First-principles data

When Mg3Ir2CuIn3 in P-62m is calculated with PET-MAD-S 1.6 (machine-learned potential), the lowest optical phonon at the zone centre (negative if imaginary) is 76.92 cm⁻¹.
We ran PBEsol on neutral antisite Cu on the Ru sublattice (Cu_Ru) in Al4CuRu in P4/mmm, #123 (24-atom cell, from the pure elements) and found that its formation energy is 0.13 eV.
We ran vdW-DF-C09 on the neutral Ga vacancy (V_Ga) (next to 3 As and 1 P) in Al4Ga3P6As in R3m, #160 (56-atom cell) (remark: doubtful: the moment doesn't fit the electron count, so bands are partly filled on this k-mesh) and found that its net spin moment of the cell is 1.147 μB and its largest spin moment on one atom is 0.437 μB.
We ran PBEsol on a film, in (001) orientation, of PtScMg (about 8 Å thick (on the ordered crystal's own axes), with Ti for the outermost Sc) and found that its work function is 4.04 eV.
We ran r2SCAN on Ga4Al2PBi2Sb3 in P1 and found that its mean distance from Bi to its 4 nearest neighbours is 2.728 Å.
When Cd substituting for Zn in Au3Zn in P-6m2 (1 in 9) is calculated with r2SCAN, the substitution energy is 0.31 eV.
We ran HSE06 on a (001) slab of SrPO3F in P21/c, #14 (10.3 Å film) and found that its electron affinity is 1.34 eV.
When Bi incorporated on the Pd sublattice (Bi_Pd) (site 1 of 2) in NiPd3Se4 in P42/m, #84 (1 in 12) is calculated with r2SCAN, the substitution energy is 0.85 eV.
When neutral antisite La on the Te sublattice (La_Te) (next to 4 Ca and 2 La) in La4CaTe5 in I4/mmm, #139 (50-atom cell, from the pure elements) is calculated with PBEsol, the formation energy is 5.76 eV.
When a (100) slab of Co3Ta in I4/mmm, #139 (3.6 Å film) is calculated with r2SCAN (remark: doubtful), the surface energy is 2.47 J/m2.
When neutral antisite In on the Ti sublattice (In_Ti) (11-fold site) in Ga2InTi5 in I4/mcm, #140 (32-atom cell) is calculated with PBEsol, the density of states within about 0.4 eV of the Fermi level is 1.150 states/eV per atom.
When the neutral La vacancy (V_La) in CrLa3BeS7 in P63, #173 (24-atom cell) is calculated with GAM (remark: not the ground state), the net spin moment of the cell is 7.056 μB and the largest spin moment on one atom is 3.019 μB.